Computed values

| formula | space group | system | method | remark | result |
|---|---|---|---|---|---|
| gas-phase dissociation ZnEt(OMe)⁻ → ZnEt + OCH3⁻ | - | - | ωB97M-V//ωB97X-D3(BJ) | not checked against measurements; the ion is at best metastable | ΔE_diss(0 K) 2.02 eV |
| Si(100)-(2×1), with one Cl on each dimer atom | - | F atom (bonded to Si of the surface; 1.4 Å below the adsorbate-free surface's top heavy atom) of reacted XeF2 (split into Xe (with no bond to the surface) and 2 × F (on Si)), coverage 0.85 per nm² | PBEsol ΔSCF on r²SCAN+rVV10 geometries | its lab check passed, but had no case like this; other products may be lower | F 1s core ionization energy (relative to the vacuum level of the surface with no adsorbate, calibrated using one experimental peak) 691.45 eV |
| interstitial H in amorphous In-Zn oxide (In:Zn = 1:2) | - | charge -1, as a hydroxyl whose O is bonded to Zn at 1.99 Å, In at 2.23 Å, In at 2.35 Å, with the next O 1.8 Å from H | DFT (r2SCAN) | a learned potential made the glass; this method's wavenumbers just missed their lab check | harmonic O–H stretch wavenumber 3372 cm-1; R_O-H 0.980 Å; q_Bader(H) 0.58 e |
| the asymmetric 48° grain boundary (-1 1 0 2)/(-1 1 0 0) in hcp Ru | - | - | DFT (r2SCAN) | - | distance from the center of the largest interstitial hole to the nearest nucleus 2.07 Å |
| pristine NiSi(010) in the Pnma setting with b as the smallest lattice parameter | - | surface Ni atom (bonded to 5 Si, and to W of the adsorbate; 0.1 Å below the adsorbate-free surface's top heavy atom) beside reacted WCl6 (split into Cl4W (on Ni and Si) and 2 × Cl (on Si)), coverage 0.89 per nm² | PBEsol ΔSCF on r²SCAN+rVV10 geometries | its lab check passed, but had no case like this; the thin slab distorts; the surface is metastable, as it has a lower form; other products may be lower | Ni 2p3/2 relative binding energy (substrate line set to zero) -0.47 eV |
| gas-phase reaction Mg(OtBu)2 → Mg(OH)(OtBu) + Me2C=CH2 | - | - | CCSD(T)//PBE0-D3(BJ) | not checked against measurements | Δ‡H at 298 K (one step) 267.9 kJ/mol |
| the reaction SiBr3I* → SiBr2I* + Br* on Si-terminated tetragonal WSi2(112) | - | - | r²SCAN+rVV10//rev-vdW-DF2 | the same calculation in rev-vdW-DF2 missed its lab check; an adsorbate has partly split; the barrier may be far too high, as the path may not begin at the reactant's lowest pose; the saddle is mainly another motion than the bond's breaking | E_a from the adsorbed reactant 0.72 eV |
| amorphous Si2N2O with 1.7 NH2, 3.4 OH and 3.4 NH per nm² | - | recoil ejection of NH2 from the surface, kick along the outward normal to the group NH2 as a whole, which has 1 N-Si bond to the surface and whose N lies 0.66 Å below the highest atom, 1.18 nm² cell at 0 K | RPBE on r²SCAN geometries | not checked against measurements; a learned potential made the glass | neutral NH2 removal energy at frozen geometry 4.67 eV |
| amorphous Al2O3 with 7.2 OH/nm² | - | Mo(CO)6 adsorbed on a full inhibitor layer of isopropanol (bound by iPrOH + OH* → C3H7O* + H2O; 3.6 per nm²), 1.11 nm² cell, gas at 10 Pa | transition-state theory on optB88-vdW//r²SCAN+rVV10 | not checked against measurements; one patch of a glass that a learned potential made; the slab has a lower form; with estimated vibrations | log10 of the equilibrium site occupancy (fraction of sites) by the intact molecule at 250 °C, neglecting reactions -7.5 |
| BHBr/W(110) adsorption system | - | - | rev-vdW-DF2 | - | shortest interfacial B–W bond, adsorbate B to surface W 2.15 Å; shortest interfacial H–W bond, adsorbate H to surface W 1.96 Å; shortest interfacial Br–W bond, adsorbate Br to surface W 2.90 Å; adsorbate B–H bond length 1.28 Å; adsorbate B–Br bond length 1.99 Å |
| amorphous GaZnO_x (Ga/Zn = 1/5) | - | Zn atom (bonded to 4 O; to 5 O without the defect; 2.70 Å from the defect) at an O vacancy holding one H (charge -1; as H on metal; the missing O was bonded to 4 Zn; nearest metals Zn at 1.7 Å, Zn at 2.1 Å, Zn at 2.2 Å, Zn at 2.7 Å and Ga at 3.1 Å) | HSE06 on r²SCAN geometries | such values missed their lab check; a learned potential made the glass; it may ionize in a larger cell; metals trap two of the electrons, and in HSE06 such forms are almost never as stable as charge +1 | nuclear quadrupole coupling constant C_Q of ⁶⁷Zn 23.3 MHz |
| the reaction CH3C(CH)N* → CH3C(C)N* + H* on Al-terminated Al3Ta(110) | - | - | optB88-vdW//rev-vdW-DF2 | the same calculation in rev-vdW-DF2 missed its lab check; no saddle, as the path falls straight to the products | E_max(proposed path) − E(adsorbed reactant) 1.46 eV |
| bare Cu(111) | - | O atom (bonded to 2 O) of intact adsorbed O3, coverage 1.14 per nm² | r²SCAN ΔSCF on r²SCAN+rVV10 geometries | at best metastable, as a reacted form is lower | O 1s core-electron binding energy (CEBE) from E_F on a scale anchored to one measured line 532.22 eV |
| rutile TiO2 with 4 interstitial H and 1 Ti vacancy in 16 formula units | - | lowest arrangement found, stress-free, space group C2/m, the ideal rutile cell's axes a ≤ b, single domain at 0 K and fixed strain | DFT (LDA) | the same calculation in r2SCAN+rVV10 missed its lab check; functionals disagree over twofold along one direction; functionals disagree on whether it's polar; undoped rutile TiO2 comes out much too soft | lowest principal static dielectric constant 100; middle eigenvalue of the static dielectric tensor 110; largest principal component of the total (electronic + ionic) static dielectric tensor 235 |
| wurtzite-structure GaN with 33.3% of its cation sites occupied by In | - | stress-free, one quasi-random Ga32In16N48 cell | DFT (PBEsol) | not checked against measurements | static relative permittivity ε_r normal to c at constant strain 11.55; low-frequency dielectric constant for E ∥ c, clamped cell 12.80 |
| bond scission in a free ZnF(NH2) molecule to form ZnF and NH2 | - | - | ωB97M-V//ωB97X-D3(BJ) | not checked against measurements | BDE at 0 K 3.52 eV |
| Ge-doped Si (Fd-3m, 7.7×10²⁰ cm⁻³, 1.56 at.% substitutional Ge) | - | periodic array of neutral dopants, at the undoped r2SCAN lattice, no spin-orbit coupling | LAK on r²SCAN geometries | not checked against measurements | energy shift of the top of the valence band on doping, with the cores of the host atoms lined up 0.010 eV; remaining spectral weight at the top of the valence band 100 %; atom-projected weight of Ge at the valence band edge E_V 2.5 %; CBM shift upon doping, with host-core alignment 0.003 eV; spectral weight retained by the conduction band edge 99 %; germanium character of the conduction band edge 1.9 % |
| gas-phase dissociation AlMe3(NCMe) → AlMe2(NCMe) + CH3 | - | NCMe: acetonitrile | CCSD(T)//ωB97X-D3(BJ) | not checked against measurements | BDE at 0 K 3.24 eV |
| the reaction SiH2I2* → SiH2I* + I* on Si-terminated CoSi2(111) | - | - | rev-vdW-DF2 | - | breaking Si-I bond distance at the TS 2.67 Å; abs(ν_imag) at the TS, rigid slab 138 cm-1; net Bader charge on the adsorbate in the activated complex 0.06 e; zero-point vibrational energy correction to the forward reaction barrier -0.03 eV |
| gas-phase dissociative electron attachment e⁻ + Ru(Me-amd)2 → Ru(Me-amd)⁻ + Me-amd | - | Me-amd: N,N'-dimethylacetamidinato | B2GP-PLYP-D3(BJ)//ωB97X-D3(BJ) | not checked against measurements | minimum energy thermochemically required for the reaction at 0 K 4.16 eV |
| bixbyite diindium trioxide | Ia-3 | fluorine at an interstitial site (F_i), charge 0, spin 1/2, about C1 symmetry, nucleus: In with 6 O at 2.12 to 2.27 Å, 2.27 Å from the atom with the most spin | DD-PBE0 on HSE06 geometries | - | ¹¹⁵In nuclear quadrupole coupling constant 124 MHz; N↑ − N↓ in the atom's Voronoi cell -0.004 electrons |
| low-density amorphous InGaZnO4 (4.75 g/cm³) | - | O atom (bonded to 1 In, 1 Ga and 1 Zn; to 2 In, 1 Ga and 1 Zn without the defect; 3.45 Å from the defect) at an O vacancy (charge +2; the missing O was bonded to 3 In and 1 Ga; nearest metals In at 2.4 Å, In at 2.6 Å, Ga at 2.7 Å, In at 3.0 Å and Zn at 3.6 Å) | LAK on r²SCAN geometries | such values missed their lab check; a learned potential made the glass; the structure isn't a minimum in HSE06; includes a lasting rearrangement of the glass; the sign means little, as η is near 1 | nuclear quadrupole coupling constant C_Q of ¹⁷O 4.36 MHz |
| dissociation of gas-phase AlCl(AsH3)⁺ into Al(AsH3)⁺ and Cl | - | - | ωB97M-V//ωB97X-D3(BJ) | not checked against measurements | ΔE_diss(0 K) 2.56 eV |
| [RuF2(H2O)4]²⁺ complex in water | - | octahedral, triplet | B3LYP-D4/C-PCM with no outer waters | - | O–H distance for the bond involving the most positive hydrogen atom 0.977 Å; ZPVE 290.3 kJ/mol; coordination number of the Ru center 6 |